First-principles data

* Au4Al (space group I4/m, tetragonal), (001) surface plane, 9.5-Å-thick slab: r²SCAN DOS near EF (about ±0.2 eV) 0.345 states/eV per atom
* Zr5Ru4Cu (space group P4/mmm, tetragonal): HSE DOS near EF (about ±0.2 eV) 0.338 states/eV per atom
* Ga3NAsSb (space group Imm2, orthorhombic), (010) surface plane, 5.9-Å-thick slab: MS-PBEl (remark: doubtful: the k-mesh, or the interpolation on it, may be too coarse) DOS near EF (about ±0.2 eV) 0.165 states/eV per atom
* CeNi2Ge2 (space group I4/mmm, tetragonal): PBEsol+SOC DOS near EF (about ±0.2 eV) 1.497 states/eV per atom, largest local magnetic moment (spin contribution) 0.065 μ_B, maximum absolute local orbital moment 0.050 μ_B
* BaRh2GeP, (100)-oriented slab, thickness ≈ 8 Å, Co substituted for the outermost Rh: HISS DOS near EF (about ±0.2 eV) 0.227 states/eV per atom
* MgZrAg (space group P4/nmm), (100) surface, 11.5 Å film: HSE DOS near EF (about ±0.2 eV) 0.453 states/eV per atom
* Au3Cu, (0001)-oriented slab, ~12 Å slab cut parallel to {0001} of the hexagonal parent structure, with Zn occupying the outermost Au sites: r²SCAN (remark: doubtful) DOS near EF (about ±0.2 eV) 0.314 states/eV per atom
* Sc3Ru2Pt, (101)-oriented slab, approx. thickness: 12 Å, orientation: {310} (parent cubic basis), substitution: Co for outermost Ru: HSE (remark: doubtful: the result may owe much to the strain of another method's geometry) DOS near EF (about ±0.2 eV) 0.362 states/eV per atom, degree of spin polarisation around EF -7.10 %
* TaNiGe (space group Pnma, orthorhombic), (001) surface plane, 3.6-Å-thick slab: HSEsol DOS near EF (about ±0.2 eV) 0.505 states/eV per atom
* NbMo4Cr (space group P4/mmm, tetragonal), (110) surface plane, 8.8-Å-thick slab: r²SCAN DOS near EF (about ±0.2 eV) 0.802 states/eV per atom
* Nb4Au (space group C2/m, monoclinic), (100) surface plane, 13.4-Å-thick slab: GGA-PBEsol DOS near EF (about ±0.2 eV) 1.178 states/eV per atom
* HfTa2C2 (space group Immm, orthorhombic), (010) surface plane, 4.3-Å-thick slab: r2SCAN+D3(BJ)+SOC DOS near EF (about ±0.2 eV) 0.519 states/eV per atom
* Ba2CaReO6 (space group I4/m): GGA-PBEsol DOS near EF (about ±0.2 eV) 0.442 states/eV per atom
* Ti2CF2 (space group P-3m1, trigonal): LDA DOS near EF (about ±0.2 eV) 0.364 states/eV per atom
* BaCuSi (space group P213, cubic), (001) surface plane, 9.8-Å-thick slab: HISS DOS near EF (about ±0.2 eV) 0.461 states/eV per atom
* Nd2Cu2Cd (space group Cmmm, orthorhombic): LDA DOS near EF (about ±0.2 eV) 6.040 states/eV per atom, degree of spin polarisation around EF 90.08 %, largest local magnetic moment (spin contribution) 3.353 μ_B
* Mg4PtCu (space group I422, tetragonal), (100) surface plane, 9.6-Å-thick slab: r2SCAN+D3(BJ)-ATM DOS near EF (about ±0.2 eV) 0.413 states/eV per atom
* Y4TaN5 (space group I4, tetragonal): HSEsol DOS near EF (about ±0.2 eV) 0.202 states/eV per atom
* V3Ru2Ga2 (space group R-3m, rhombohedral), (10-11) surface plane, 3.6-Å-thick slab: r²SCAN DOS near EF (about ±0.2 eV) 1.135 states/eV per atom
* SrRhSn (space group P4/nmm, tetragonal), (100) surface plane, 6.7-Å-thick slab: r2SCAN+SOC DOS near EF (about ±0.2 eV) 0.555 states/eV per atom
* Cu3InSe4 (space group I-42m): r²SCAN DOS near EF (about ±0.2 eV) 0.646 states/eV per atom
* CaRuNiGa2 (space group I-4m2, tetragonal): vdW-DF3-opt1 DOS near EF (about ±0.2 eV) 0.334 states/eV per atom
* BaCa6 (space group R-3, rhombohedral), (10-10) surface plane, 4.7-Å-thick slab: r²SCAN DOS near EF (about ±0.2 eV) 1.688 states/eV per atom
* Ti2GaGe3 (space group Amm2): r2SCAN+SOC DOS near EF (about ±0.2 eV) 0.309 states/eV per atom